orthorhombic Tl2Al2P2SbAs (Pmm2), (1+1) SL by r2SCAN => average distance d_avg from Sb to the 4 nearest atoms 2.642 Å